Calculated properties

HSE06 hybrid DFT gives a neutral Sb interstitial in B4P3Sb in Amm2 (64-atom cell, from the pure elements) (remark: doubtful: it includes the strain energy of another functional's geometry) a formation energy of 7.11 eV.